DFT results

clean Rh(111), reaction SiMe3* → SiMe2* + Me* (further dissociation; following SiMe3(NMe2) → SiMe3* + NMe2*; the grafted Si is bonded to one Rh of the surface), cell cross-section 0.99 nm² parallel to the surface by RPBE//r2SCAN+rVV10 (remark: not checked against measurements; its electronic state is in doubt; r2SCAN+rVV10's magnetism here may be an artefact) => barrier height 0.35 eV, activation energy for the back reaction 0.13 eV
H-covered 4H-SiC(0001) with one adatom bound to each topmost Si, etch step (*C)SiF3 + HF(g) + H2O(g) → *CH + H2O(g) + SiF4(g) (HF breaking the last Si-C back bond, with H2O as the proton's relay; once the site has reacted with 2 HF), computational cell spanning 0.98 nm² in the surface plane by HSE06-D3(BJ)//r2SCAN+rVV10 with a ωB97M-V cluster correction (remark: r2SCAN+rVV10 missed its lab check on barriers; a barrierless path may exist; a higher saddle may lie on the way; a lower path may exist; on the hexagonally stacked one of this polytype's two terraces; the saddle covers only a later part of the step) => E_act (adsorbed reactants → TS) 1.52 eV, barrier height relative to the separated reactants 0.85 eV
Si0.5Ge0.5(100)-2×1 with one H saturating the dangling bond of each dimer atom, etch step (*Ge)(*Si)Si(OH)2 + H2O(g) + H2O(g) → (*Si)Si(OH)3 + *GeH + H2O(g) (H2O breaking the Si-Ge back bond, with a second H2O as the proton's relay; once the site has reacted with 1 H2O), at the Si that loses its 2.40 Å bond, starting from O at 1.64 and 1.65 Å, Si at 2.36 Å and Ge at 2.40 Å, 1.22 nm² surface cell by RPBE//r2SCAN+rVV10 (remark: r2SCAN+rVV10 missed its lab check on barriers; one random arrangement of the alloy) => E_act (adsorbed reactants → TS) 1.64 eV, barrier height relative to the separated reactants 1.17 eV, activation energy of the reverse reaction starting from the adsorbed products 1.20 eV
hydroxylated α-cristobalite SiO2(101) (single silanols, 4.9 OH/nm²), reaction O-SiH2(NMe2)* + H2O → O-SiH2(OH)* + HNMe2 (co-reactant's ligand exchange; following O-H* + SiH2(NMe2)2 → O-SiH2(NMe2)* + HNMe2; the grafted Si is bonded to one O of the surface), calculated in a cell of 1.63 square nanometers by HSE06-D3(BJ)//r2SCAN+rVV10 (remark: r2SCAN+rVV10 missed its lab check on barriers) => E_act (adsorbed reactants → TS) 0.69 eV, ETS relative to the separated reactants -0.01 eV, reverse barrier height measured from the adsorbed product state 0.69 eV, effective barrier with desorption included (largest climb from any state to a later one along the reaction path) 0.69 eV
platinum (111) with 1/4 ML of oxygen adsorbed in fcc hollows (2×2), reaction Pt(MeCp)Me3 → C9H15Pt* + H* (dissociative adsorption), cell cross-section 1.07 nm² parallel to the surface by RPBE//r2SCAN+rVV10 (remark: r2SCAN+rVV10 missed its lab check on barriers; its electronic state is in doubt) => barrier height referenced to the adsorbed state 0.94 eV, transition state energy with respect to the isolated reactants 1.34 eV, activation energy for the back reaction 0.42 eV, maximum uphill energy along the reaction pathway, from any state to any later one 1.34 eV
β-Si3N4(0001) with 6.0 × 10¹⁴ NH2/cm² and 6.0 × 10¹⁴ NH/cm², etch step (*N)2SiF2 + CHF3(g) → (*N)SiF3 + *N(CHF2) (CHF3 breaking the Si-N back bond; once the site has reacted with 1 HF; the site also has a dative bond to *NH2), computational cell spanning 1.50 nm² in the surface plane by RPBE//r2SCAN+rVV10 (remark: r2SCAN+rVV10 missed its lab check on barriers) => E_act (adsorbed reactants → TS) 3.57 eV, barrier height relative to the separated reactants 3.53 eV, energy barrier for the reverse reaction 1.88 eV
diamond(100)-(2×1):H, one H per dimer carbon atom, etch step (*C)2(*CH)CH + H2O(g) → (*C)2(*CH)C(OH) + H2(g) (H2O replacing H), computational cell spanning 1.01 nm² in the surface plane by RPBE//r2SCAN+rVV10 (remark: r2SCAN+rVV10 missed its lab check on barriers) => E_act (adsorbed reactants → TS) 4.35 eV, barrier height relative to the separated reactants 4.41 eV, activation energy of the reverse reaction starting from the adsorbed products 3.33 eV, effective barrier (largest energy rise from an earlier to a later state along the pathway, including desorption) 4.41 eV
amorphous HfO2 film surface carrying 6.7 fluorine atoms per nm², ligand transfer F* + Sn(acac)2 → acac* + SnF(acac), which hands acac to a top Hf atom (originally bonded to 5 F and 1 O), simulation cell with a 1.19 nm² cross-section parallel to the surface by ωB97M-V//r2SCAN+rVV10 (remark: r2SCAN+rVV10 missed its lab check on barriers; a higher saddle may lie on the way; a lower path may exist; one patch of a glass that a learned potential made; the saddle may be that of another motion; the surface is metastable, as it has a lower form) => E(TS) − E(adsorbed state) 0.54 eV, TS energy relative to separated reactants -1.15 eV, reverse activation energy from an intermediate 0.63 eV
H-covered AlN(000-1), reaction NH2(g) + H* → NH3(g) (abstraction by a radical) at a surface N atom, H on three top atoms in four, 1.00 nm² cell by HSE06-D3(BJ)//r2SCAN+rVV10 (remark: r2SCAN+rVV10 missed its lab check on barriers; the barrier may be largely the molecule's release from another site) => E_act (adsorbed reactants → TS) 0.50 eV, ETS relative to the separated reactants 0.02 eV, reverse barrier height measured from the adsorbed product state 0.48 eV
AlSb(110) surface without adsorbates, reaction SiH4(g) → SiH3* + H* (dissociative adsorption; SiH3 goes to the Sb atom and H to the Al atom) at two bonded surface atoms (bare Al and bare Sb), cell cross-section 1.61 nm² parallel to the surface by rev-vdW-DF2//r2SCAN+rVV10 (remark: r2SCAN+rVV10 missed its lab check on barriers) => barrier height referenced to the adsorbed state 1.05 eV, transition state energy with respect to the isolated reactants 0.71 eV, activation energy for the back reaction 1.22 eV, maximum uphill energy along the reaction pathway, from any state to any later one 1.05 eV
Cl-covered Ru(10-10) (1.1 Cl atoms per nm² on the terrace), etch step *RuCl2 + *Cl → RuCl3(g) (the Ru is an adatom, and takes Cl from the terrace), simulation cell with a 0.92 nm² cross-section parallel to the surface by rev-vdW-DF2//r2SCAN+rVV10 (remark: not checked against measurements; its electronic state is in doubt; r2SCAN+rVV10's magnetism here may be an artefact) => activation energy barrier 0.47 eV, activation energy of the reverse reaction, measured from the adsorbed products 0.04 eV
otherwise clean InAs(001)-β2(2×4), reaction AsH2C(CH3)3(g) + CH3* → AsHC(CH3)3* + CH4(g) (exchange with a surface group; the molecule's H atom bonds to the surface group's C atom, and the rest of the molecule stays on the surface) at a surface In atom at the trench's edge, a neighbouring As bears H, 2.96 nm² cell by RPBE//r2SCAN+rVV10 (remark: not checked against measurements) => barrier height referenced to the adsorbed state 1.22 eV, transition state energy with respect to the isolated reactants 1.23 eV, reverse reaction barrier relative to the adsorbed product state 1.37 eV
dimer-reconstructed Ge(100)-(2×1) surface with each dimer atom capped by one I, etch step (*Ge)2(*GeI)GeI + H2O(g) → (*Ge)2GeI(OH) + *GeHI (H2O breaking the Ge-Ge dimer bond), simulation cell with a 1.28 nm² cross-section parallel to the surface by r2SCAN+rVV10 (remark: this method missed its lab check on barriers) => E(TS) − E(adsorbed state) 2.09 eV, TS energy relative to separated reactants 1.88 eV, energy barrier for the back reaction 0.79 eV
rutile-phase TiO2(110) without adsorbates, reaction H2 → H* + H* (dissociative adsorption), cell cross-section 1.15 nm² parallel to the surface by ωB97M-V//r2SCAN+rVV10 (remark: r2SCAN+rVV10 missed its lab check on barriers; sensitive to the slab's thickness) => barrier height referenced to the adsorbed state 0.97 eV, transition state energy with respect to the isolated reactants 0.77 eV, maximum uphill energy along the reaction pathway, from any state to any later one 0.97 eV
H-terminated InN(000-1), reaction GaCH3(g) + H* → GaH(CH3)* (insertion in a surface bond) at a surface N atom, H coverage of 3/4 monolayer, surface supercell of 1.30 nm² by RPBE//r2SCAN+rVV10 (remark: not checked against measurements) => barrier height referenced to the adsorbed state 1.15 eV, transition state energy with respect to the isolated reactants 0.42 eV, activation energy for the back reaction 0.89 eV
OH-functionalized amorphous InGaZnO4 (6.9 groups/nm²), reaction O-H* + SiHCl3 → O-SiHCl2* + HCl (first ligand exchange), calculated in a cell of 1.16 square nanometers by r2SCAN+rVV10 (remark: this method missed its lab check on barriers; a higher saddle may lie on the way; one patch of a glass that a learned potential made; other bonds change too) => E_act (adsorbed reactants → TS) 1.02 eV, effective barrier with desorption included (largest climb from any state to a later one along the reaction path) 1.02 eV
Si(100)-(2×1), with one F on each dimer atom, etch step (*Si)2(*SiF)SiF → the surface without it + SiF2(g) (SiF2 leaving, with its neighbour's F; doped with As; As in place of a subsurface Si, two bonds from the site), 1.18 nm² cell by rev-vdW-DF2//r2SCAN+rVV10 (remark: r2SCAN+rVV10 missed its lab check on barriers; a state is metallic, and so sensitive to the k-mesh; for the first to leave a perfect terrace; for very heavy doping, and the dopant's effect is uncertain by about 0.1 eV; the saddle may be that of another motion) => ΔE‡ 3.26 eV, reverse activation energy from an intermediate 0.87 eV, effective barrier (largest energy rise from an earlier to a later state along the pathway, including desorption) 3.62 eV
bare RuO2(110), reaction N2H4 → NHNH2* + H* (dissociative adsorption), 1.18 nm² cell by RPBE//r2SCAN+rVV10 (remark: r2SCAN+rVV10 missed its lab check on barriers; its electronic state is in doubt; r2SCAN+rVV10's magnetism here may be an artefact) => barrier height referenced to the adsorbed state 0.40 eV, transition state energy with respect to the isolated reactants -0.94 eV, activation energy for the back reaction 0.24 eV
clean m-ZrO2(001), etch step ClF3(g) → ClF (near the surface, with no covalent bond to it) + 2 F (each on 2 Zr), with the surface's O-Zr and O-O formed (ClF3 breaking its Cl-F bond), simulation cell with a 1.07 nm² cross-section parallel to the surface by r2SCAN+rVV10 (remark: not checked against measurements; no saddle was found; the surface is metastable, as it has a lower form) => activation barrier from the start of the path 0.00 eV
β-ZrF4(-111), ligand transfer F* + Zn(CH3)2 → CH3* + ZnF(CH3), which hands CH3 to a top Zr atom (originally bonded to 6 F), 1.80 nm² cell by RPBE//r2SCAN+rVV10 (remark: r2SCAN+rVV10 missed its lab check on barriers) => E(TS) − E(adsorbed state) 0.88 eV, TS energy relative to separated reactants 1.20 eV, activation energy of the reverse reaction, measured from the adsorbed products 0.07 eV, overall activation energy with desorption included, taken as the largest climb from any state to a later one 1.40 eV
clean Cu(111), reaction N2H4 → NH2* + NH2* (dissociative adsorption), cell cross-section 0.88 nm² parallel to the surface by RPBE//r2SCAN+rVV10 (remark: r2SCAN+rVV10 missed its lab check on barriers) => barrier height referenced to the adsorbed state 0.83 eV, transition state energy with respect to the isolated reactants 0.87 eV, activation energy for the back reaction 1.60 eV, maximum uphill energy along the reaction pathway, from any state to any later one 0.87 eV
non-crystalline LaAlO3, reaction Al-O + H2 → Al-H + H-O of one molecule with one Al-O bond, bond with the minimum transition-state energy among those sampled by rev-vdW-DF2 on r2SCAN+rVV10 geometries (remark: barely checked against measurements; a learned potential made the glass; probably about 0.2 eV too low, to judge by coupled cluster on molecules; the search is unsure in glasses with a metal; the molecule may have easier ways to react; the attacked bond doesn't fully break) => reaction barrier measured from the molecule's most stable state beside the bond 0.95 eV
hydroxylated α-Al2O3(0001), with 15.3 bridging OH per nm², reaction O-H* + Mg(EtCp)2 → O-Mg(EtCp)* + EtCpH (first ligand exchange), calculated in a cell of 1.37 square nanometers by HSE06-D3(BJ)//r2SCAN+rVV10 (remark: r2SCAN+rVV10 missed its lab check on barriers) => E_act (adsorbed reactants → TS) 0.98 eV, ETS relative to the separated reactants -0.77 eV, reverse barrier height measured from the adsorbed product state 1.46 eV, effective barrier with desorption included (largest climb from any state to a later one along the reaction path) 0.98 eV
hydrogenated a-Si containing 10 atomic percent hydrogen (represented by H12Si108), reaction Si-H + HBr → Si-Br + H2 of one molecule with one Si-H bond, bond with the minimum transition-state energy among those sampled by rev-vdW-DF2 on r2SCAN+rVV10 geometries (remark: barely checked against measurements; a learned potential made the glass; probably about 0.2 eV too low, to judge by coupled cluster on molecules; the molecule may have easier ways to react; a higher saddle may lie on the way) => reaction barrier measured from the molecule's most stable state beside the bond 0.09 eV